DFT results

Task: estimate the RPBE on r2SCAN geometries result for Ni vacancy (V_Ni) in amorphous Zr₆₁Ni₃₉ (arithmetic mean over sites) (remark: not checked against measurements; a learned potential made the glass; only 2 sites gave a value; sites were chosen for an easy hop of the host's atom).
Answer: formation energy referenced to bulk Ni 1.52 eV

Task: estimate the ωB97X-D3(BJ) result for gaseous MoCl5(NCO) (name: pentachloro(isocyanato)molybdenum).
Answer: shortest central atom–ligand distance d(Mo–Cl) 2.261 angstrom, longest Mo(center)–Cl(ligand) distance 2.305 angstrom, molybdenum–nitrogen distance 1.909 angstrom, smallest Cl–Mo–Cl bond angle 85 °, maximum Cl–Mo–Cl valence angle 180 ° and narrowest Cl–Mo–N angle 85 °

Task: estimate the HSE06 hybrid DFT result for wurtzite AlN alloyed with Mg and Ti at 4.17% and 4.17% of the cation sites, respectively (unstressed, disorder represented by a single Al₄₄Mg₂Ti₂N₄₈ quasirandom cell).
Answer: ε11^S (static, ⊥ c) 8.06 and static dielectric constant along c at fixed strain 9.77

Task: estimate the r2SCAN meta-GGA result for a substitutional zirconium impurity at the boron site (Zr(B)) in Al₇BN₈ [Cm] (alloy with ordered site occupancies) (remark: may be far off, from a poor partition).
Answer: net atomic charge of Zr from Bader analysis, defect charge state +1 2.34 e, net atomic charge of Zr from Bader analysis, defect charge state 0 1.96 e and net atomic charge of Zr from Bader analysis, defect charge state -1 2.29 e

Q: What does r2SCAN+rVV10 give for one Cl2 molecule in hydrogen-free a-SiOC containing 9 at.% carbon (Si₄₂C₁₀O₆₄ cell) (at rest in the lowest-energy site of one cell, centered 3.08 Å from the nearest atom of the pristine glass, shortest contact Cl–O 2.71 Å) (remark: the glass is a bond-switching model; for the intact gas, which may also react with the glass)?
A: The highest harmonic frequency of the guest (host atoms fixed) is 530 cm^-1, the 2nd largest harmonic wavenumber of the guest species with the host immobilized is 120 cm^-1, the 3rd highest harmonic vibrational wavenumber of the guest in the rigid glass is 100 cm^-1, the 4th highest harmonic eigenfrequency of the guest with the glass immobilised is 70 cm^-1, the 5th highest harmonic eigenfrequency of the guest with the glass immobilised is 50 cm^-1 and the 6th highest harmonic eigenfrequency of the guest with the glass immobilised is 40 cm^-1.

Task: estimate the HSE06 hybrid DFT result for an O vacancy near the interface of monoclinic HfO2(001) on amorphous SiO2 (1.5 Å into the monoclinic HfO2 from interface 1) (remark: one site in one model; one charge is only metastable; this method missed its lab check).
Answer: Et − EV (-1/-2, m-HfO₂) 5.89 eV

Q: What does PBEsol (partly with r2SCAN force constants) + T-matrix and Boltzmann transport give for a substitutional iron impurity at the zinc site (Fe(Zn)) in IGZO (ZnInGaO₄) [R3m] (ordered configuration, +1 charge state, 5 unpaired spins, carrier scattering excluded, defect density 1e20 cm⁻³) (remark: the same calculation in r2SCAN missed its lab check on dopants that give free carriers; leaves out scattering by the defect's spin or reorientation; the real, disordered material conducts heat much less well)?
A: The average inverse relaxation time for phonon-defect scattering at 0.5 THz (mass term only) is 0.00012 ns⁻¹, the average inverse relaxation time for phonon-defect scattering at 1 THz (mass term only) is 0.0020 ns⁻¹, the average inverse relaxation time for phonon-defect scattering at 1.5 THz (mass term only) is 0.011 ns⁻¹, the average inverse relaxation time for phonon-defect scattering at 2 THz (mass term only) is 0.051 ns⁻¹, the average inverse relaxation time for phonon-defect scattering at 3 THz (mass term only) is 0.88 ns⁻¹ and the average inverse relaxation time for phonon-defect scattering at 4 THz (mass term only) is 2.8 ns⁻¹.

Q: What does LC-ωPBE + transition-state theory with a kT/h prefactor give for a Ge dangling bond (backed by three Ge) near the interface of SiO2 on Ge(001) (1.1 Å into the Ge from interface 2, total charge 0, reaction: Ge• + H2 → Ge-H + H) (remark: one path at one site in one model; not checked against measurements)?
A: The log10 of the forward rate constant (s⁻¹) from the ZPE-corrected barrier at 125 °C is -2.1 and the log10 of the forward rate constant (s⁻¹) from the ZPE-corrected barrier at 400 °C is 4.3.

Task: estimate the harmonic transition-state theory on r2SCAN+rVV10//rev-vdW-DF2 result for the surface reaction Al(CH₃CH(CH₂)CH₃)2Cl(ads) → Al(CH₃CH(CH₂)CH₃)Cl(ads) + CH₃CH(CH₂)CH₃(ads) on RuAl(100) with Al termination (remark: the same calculation in rev-vdW-DF2 missed its lab check on barriers).
Answer: log10 of the forward rate coefficient in s⁻¹ at 200 °C 1.4, log10 of the forward rate coefficient in s⁻¹ at 300 °C 3.4, log10 of the forward rate coefficient in s⁻¹ at 400 °C 4.9, base-10 logarithm of the per-site reverse rate constant in s⁻¹ at 300 °C and unit coverages 7.0 and base-10 logarithm of the reactive sticking coefficient at 300 °C 0.0

Q: What does harmonic free energies on rev-vdW-DF2 give for CO adsorbed on Pt(111) (surface cell area 1.29 nm²) (remark: rough, and ignores reactions)?
A: The coverage in equilibrium with 10 Pa of CO at 200 °C is 9.3 per nm², the coverage in equilibrium with 10 Pa of CO at 300 °C is 7.0 per nm² and the coverage in equilibrium with 10 Pa of CO at 400 °C is 4.7 per nm².

Task: estimate the r2SCAN on HSE06 geometries result for a pair made of fluorine in an interstitial position and hydrogen in an interstitial position (Fᵢ–Hᵢ) in monoclinic zirconium oxide (charge -1, spin 1/2, about C1 symmetry, nucleus: Zr with 7 O at 2.05 to 2.28 Å, 5.74 Å from the atom with the most spin) (remark: hardly checked against measurements for such a metal; this charge is never the stable one; the orbital term is left out, and may be large; the isotropic part lacks core polarization; in a test radical the isotropic part was over 25% off the all-electron value).
Answer: Zr-91 spin-dipolar hyperfine constant A_dip (A∥ = A_iso + 2A_dip) 0.35 MHz

Task: estimate the r2SCAN+rVV10 result for a surface Si atom (bonded to Cl and 3 Si, and to N of the adsorbate; 1.8 Å below the adsorbate-free surface's top heavy atom) beside intact adsorbed BuNH2 on Si(100)-(2×1), with one Cl on each dimer atom (coverage 0.85 per nm²).
Answer: bond distance R(Si–Cl) 2.30 angstrom, smallest bonded Si–Si distance 2.35 angstrom, length of the longest silicon–silicon bond 2.51 angstrom and substrate–adsorbate bond distance d(Si–N) 1.95 angstrom

Task: estimate the r2SCAN molecular dynamics result for one impact of a neutral 50 eV Ar atom on amorphous SiO2 with 1.4 free OH per nm² (incident at 75° from the normal, on a line that passes 1.57 Å from O 0.6 Å below the top and 1.87 Å from O 0.4 Å below the top, slab at 0 K, depths below the host's highest atom, negative above it) (remark: one trajectory, not a mean; a learned potential made the glass).
Answer: shortest projectile–atom distance in the 23.7 fs snapshot 1.84 angstrom, shortest projectile–atom distance in the 26.4 fs snapshot 1.94 angstrom, shortest projectile–atom distance in the 40.4 fs snapshot 1.96 angstrom, shortest projectile–atom distance in the 54.6 fs snapshot 2.56 angstrom, shortest projectile–atom distance in the 64 fs snapshot 2.47 angstrom and shortest projectile–atom distance in the 78.1 fs snapshot 3.51 angstrom

Task: estimate the HSE06-D3(BJ)//r2SCAN+rVV10 result for the etch step (*N)2SiF2 + HF(g) + H2O(g) → (*N)SiF3 + *NH + H2O(g) (HF breaking the Si-N back bond, with H2O as the proton's relay; once the site has reacted with 1 HF) on amorphous Si3N4 with 4.3 F and 4.3 NH per nm² (at the Si that starts bonded to F at 1.58, F at 1.58, N at 1.72 and N at 1.74 Å, whose 1.72 Å bond breaks, 1.16 nm² cell) (remark: one patch of a glass that a learned potential made; one site of one small amorphous model; the saddle covers only part of the step; the surface is metastable, as it has a lower form).
Answer: theoretical band gap of the thin slab at the transition state, including surface states 5.03 eV

Q: What does DD-r2SCAN give for carbon in an interstitial position (Cᵢ) in monoclinic hafnium dioxide [P2₁/c] (total spin moment of 0 μB in the +4 charge state and 1 μB in the +3 charge state, with a metastable structure in the +3 charge state) (remark: one charge is never the lowest (negative U); from an extrapolated curve; such values missed their lab check)?
A: The Franck–Condon energy EFC in final charge state +3, from the ground-state geometry of initial charge state +4 is 1.13 eV and the S (q = +3, from the q = +4 geometry) is 34.

Q: What does BEEF-vdW on rescaled rev-vdW-DF2 geometries give for a single magnesium solute atom on a substitutional site 2.2 Å below the (0001) surface of titanium (remark: the same calculation in rev-vdW-DF2 missed its lab check on pure metals; magnetic, but relaxed without spin)?
A: The reaction energy ΔE for host + Mg(s) → Mg-substituted host + Ti(s) is 0.70 eV.

Q: What does r2SCAN meta-GGA give for V_O near the SiO₂/Si₃N₄ interface (within a-SiO₂, 1.4 Å beyond interface 2, first shell of 2 Si) (remark: one site in one model; the defect moves or rebonds away from this site; the same calculation in HSE06 missed its lab check)?
A: The spacing of the (q/q−1) and (q+1/q) charge transition levels, U_eff = ε(q/q−1) − ε(q+1/q), at q = +1 is -0.58 eV.

Task: estimate the scalar-relativistic r2SCAN result for an isolated pair of neutral O and La atoms (lowest electronic state found, positive if the La end is positive) (remark: the basis may hold a barely bound electron too tightly).
Answer: electric dipole moment μ(r = 0.35 Å) 2.17 D

Task: estimate the r2SCAN+rVV10 result for one H2O molecule on free-standing pristine monolayer InSe (TS geometry for crossing the membrane) (remark: bonds of the sheet break open).
Answer: d(COM–sheet mid-plane) 2.57 angstrom, angle between the line from the molecule's O to the mean of its H and the normal that points away from the sheet 13 degrees, net Bader charge on the molecule -0.10 e, shortest interatomic distance between the molecule's oxygen and the sheet's indium 2.20 angstrom, shortest interatomic distance between the molecule's hydrogen and the sheet's selenium 1.90 angstrom and longest O-H bond length in the molecule 1.029 Å

Task: estimate the GGA-PBEsol result for vacancy-compensated La-doped Pca2₁ Hf₀.₅Zr₀.₅O₂, La on 6.25% of cation sites and vacancies on 1.56% of O sites ((111) thin film under +2% biaxial strain, one quasirandom Hf₁₅Zr₁₅La₂O₆₃ supercell) (remark: not checked against measurements).
Answer: average low-frequency dielectric constant at constant strain 29.2, out-of-plane static dielectric constant at fixed strain 27.6, orientationally averaged ε∞ 5.27, static dielectric constant along the long a axis at fixed strain 23.8, ε22(0), electronic plus ionic, at fixed strain 30.4 and static dielectric constant along the polar c axis at fixed strain 33.5

Task: estimate the detailed balance with unit sticking on RPBE//rev-vdW-DF2 result for CH₃NCCH₂ surface species on a NiSi₂(111) slab with silicon termination (remark: the same calculation in rev-vdW-DF2 missed its lab check on binding energies).
Answer: lg(k_des/s⁻¹) at T = 200 °C 7.9, lg(k_des/s⁻¹) at T = 300 °C 9.8 and lg(k_des/s⁻¹) at T = 400 °C 11.1

Q: What does ωB97M-V//ωB97X-D3(BJ) give for the dissociation of the gas-phase dimer (CuCl)2 into two CuCl monomers (remark: not checked against measurements)?
A: The bond cleavage energy at 0 K is 2.18 eV.

Q: What does HSE06 on r2SCAN geometries give for an O atom (bonded to 2 In and 1 Ga; 3.24 Å from the defect) at an O vacancy holding one H (charge -1; as H on metal; the missing O was bonded to 1 In and 2 Ga; nearest metals Ga at 1.5 Å, In at 1.6 Å, Ga at 2.3 Å, Ga at 3.3 Å and Zn at 3.6 Å) in a-InGaZnO (In:Ga:Zn = 1:4:1) (remark: such values missed their lab check; a learned potential made the glass; metals trap two of the electrons, and in HSE06 such forms are almost never as stable as charge +1)?
A: The ¹⁷O QCC (C_Q) is 5.81 MHz.

Task: estimate the rev-vdW-DF2 result for the detachment of the hexafluoroacetylacetonato ligand from Rh(hfac)(CO)₂ to form Rh(CO)₂ on Rh(211) (reactant and both products adsorbed) (hfac: hexafluoroacetylacetonate) (remark: this method puts whole depositions too far uphill).
Answer: reaction energy for separately adsorbed reactants and products -0.49 eV